When polar orthorhombic ZrO2 (space group Pca2₁) ((111) orientation, +1% biaxial strain, uniform P reversal, SA pathway (O across the cation planes) via Pbcm) is calculated with DFT (PBEsol) (remark: the same calculation in r2SCAN+rVV10 missed its lab check; real films switch at far lower fields), the intrinsic coercive field from max. dE/dP along the path, forward switching is 14.8 MV/cm and the intrinsic E_c from the steepest slope of the path (backward) is 14.8 MV/cm.